DFT results

According to optB88-vdW, CdTe3Zn2 [Cmc21, #36] (remark: doubtful: it includes the strain energy of another functional's geometry) has an enthalpy of formation of -0.42 eV atom⁻¹.
At the DFT (r2SCAN) level, Hf5Sb4 [I4/m] shows an enthalpy of formation of -0.49 eV atom⁻¹.
At the DFT (r2SCAN) level, Be2Hg2SeTe3 [P3m1, #156] (remark: doubtful: the gap is so narrow that the bands may be crossed or inverted) shows a theoretical E_g of 0.06 eV.
At the DFT (PBEsol) level, BaFe2O6Sr [P4/mmm, #123] (+4.5% shear strain between [001] and [100]) shows an average DOS within approximately ±0.2 eV of the Fermi level of 0.220 states/eV per atom, a max. atomic spin moment m_s of 2.881 μ_B, an elastic strain energy of 8.099 meV atom⁻¹ and a σ_shear of 5.030 GPa.